Computed values

r²SCAN run on orthorhombic MnCu5Ge2 (Amm2, no. 38) (remark: not the ground state) finished: formation energy from the elements = 0.00 eV atom⁻¹
HSE06 run on orthorhombic LiOH (Ama2, no. 40) finished: theoretical E_g = 6.56 eV
mBEEF run on monoclinic Nb4W3 (C2/m, no. 12) finished: D(E) averaged from about 0.4 eV below to about 0.4 eV above E_F = 0.758 states/eV per atom
PBEsol run on monoclinic Pb5SnTe6 (C2/m, no. 12) finished: lowest optical-branch frequency at the BZ center (negative for an imaginary mode) = 34.35 cm⁻¹
PBEsol run on Rh4InSn6 (I-42m), (001) surface, 4.8 Å film finished: electron work function = 4.61 eV
LDA+U run on trigonal CaMnF6 (P312, no. 149) finished: largest atomic spin magnetic moment = 2.876 μB
r²SCAN run on (100) tetragonal CaCo4As2 surface (P4_2/mnm, no. 136), t_film = 14.4 Å finished: mean distance to the closest neighbouring atom = 2.445 Å, slab thickness d between the centres of the outermost atoms = 14.42 Å, shortest nearest-neighbor distance = 2.278 Å
HSE12 run on (11-20) rhombohedral NaF3 surface (R-3m, no. 166), t_film = 7.4 Å finished: conduction band minimum below the vacuum level = 4.93 eV
r2SCAN+SOC run on cubic MnAl (Pm-3m, no. 221) finished: D(E) averaged from about 0.4 eV below to about 0.4 eV above E_F = 0.514 states/eV per atom, largest atomic spin magnetic moment = 3.285 μB, highest atom-resolved orbital moment m_L in absolute value = 0.012 μB [measured: MnAl (τ, P4/mmm): ordered moment = 1.94 μB (for Mn)]
HSE06 run on Ba2SrCaTe4 (P2/m), Sb substituting for Te (next to 3 Ba, 2 Ca and 1 Sr), 1 in 16 finished: theoretical widest band gap in the vicinity of the Fermi level = 1.030 eV, theoretical occupied-unoccupied gap = 0.752 eV, total magnetic moment per cell = 1 μB, largest atomic spin magnetic moment = 0.444 μB
PET-OMat-S (machine-learned potential) run on monoclinic Ga5Al2As4Sb3 (Cm, no. 8), S_As center (site 4 of 4), 1 out of 12 finished: ΔE_sub = 0.01 eV
PBEsol run on triclinic ordered Sn1.5Si2.5GeC3 (P1, no. 1), B_C center (site 4 of 6), 1 out of 12 finished: unit-cell parameter a = 3.346 Å, b-axis lattice constant = 6.085 Å, c lattice constant = 11.96 Å, average of the 4 shortest interatomic distances from the doping site = 2.106 Å, volume change per atom = 0.677 %
r2SCAN+rVV10 run on monoclinic Ge2TeS6 (C2/m, no. 12) finished: mean interatomic distance between sulfur and its 3 nearest neighbouring atoms = 2.498 Å
r2SCAN+SOC run on monoclinic Ru3Pt4NiAl4 (Cm, no. 8), neutral v_Al center (next to 3 Al, 4 Pt and 3 Ru), 36-site supercell finished: D(E) averaged from about 0.4 eV below to about 0.4 eV above E_F = 0.708 states/eV per atom
r²SCAN run on cubic YCu7O12 (Im-3, no. 204), neutral v_Cu center (6-fold site), 40-atom cell, chemical potentials of the pure elements finished: ΔE_f = 3.95 eV
HSE06 run on monoclinic ordered CdSe0.625Te0.375 (Pm, no. 6), Sb_Se center (site 1 of 5), 1 out of 10 finished: ΔE_sub = 2.53 eV
rVV10 run on orthorhombic Mg5AgZn2 (Fmmm, no. 69), Cu_Zn center, 1 out of 8 (remark: doubtful: it includes the strain energy of another functional's geometry) finished: ΔE_sub = -0.06 eV
r²SCAN run on orthorhombic BaSrIr4CuSb3 (I2_12_12_1, no. 24) finished: mean interatomic distance between barium and its 16 nearest neighbouring atoms = 3.469 Å
PBEsol run on orthorhombic In2Ga5As6Sb (Imm2, no. 44), neutral Ga_As center (site 4 of 6), 28-site supercell (remark: doubtful) finished: total magnetic moment per cell = 0.098 μB
AK13 run on CuAlTe2 (I-42d), Ru substituting for Cu, 1 in 8 finished: total magnetic moment per cell = 3.001 μB, largest atomic spin magnetic moment = 2.073 μB
HSE06+BSE run on SiP (R-3m), sheet, 1 layer finished: binding energy of the lowest zero-momentum exciton = 0.523 eV, E_X (lowest bright state) = 2.617 eV
r²SCAN run on monoclinic AgAlSTe (Cc, no. 9) finished: harmonic mean of the directional hole effective masses = 0.419 m₀, Voigt–Reuss–Hill shear modulus = 19.13 GPa, VRH Young's modulus = 51.52 GPa, Poisson's ratio from the Hill-averaged bulk and shear moduli = 0.347, polycrystalline longitudinal elastic wave velocity v_l = 4.130 km s⁻¹, polycrystalline transverse sound velocity = 1.999 km s⁻¹
rev-vdW-DF2 run on trigonal ordered Hf0.25Zr0.75S0.25Te1.75 (P3m1, no. 156), Ti_Hf center, 1 out of 4 (remark: doubtful: it includes the strain energy of another functional's geometry) finished: ΔE_sub = 0.49 eV
r²SCAN run on (001) monoclinic Ba4Bi2S surface (C2/m, no. 12), t_film = 8.4 Å finished: conduction band minimum below the vacuum level = 2.16 eV